Crystal, Symmetry, System, Theory, Result
HfSnGeS4, Pnma, -, r2SCAN+rVV10, G 25 GPa; modulus of elasticity in tension 61 GPa
Hf6C3N4, R3, -, DFT (r2SCAN), magnetic moment 0.0 Bohr magnetons per atom
Na4HgP2, R-3m, -, "an independent-particle absorption spectrum (r2SCAN, shifted to HSE06+D3's gap)", calculated offset of the absorption edge above Eg 0.61 eV
Cs3H2I, P-3m1, "carriers: electrons, per-atom: 0.1", DFT (r2SCAN), "superconducting critical temperature Tc with 0.1 added electrons per atom in r2SCAN 0.0 K; r2SCAN-based critical temperature for superconductivity in anisotropic theory under n-type doping of 0.1 electrons per atom 0.0 K; electron-phonon coupling strength calculated with r2SCAN for 0.1 added electrons per atom 0.31; ω_log (r2SCAN, electron doping of 0.1 e/atom) 10.9 meV"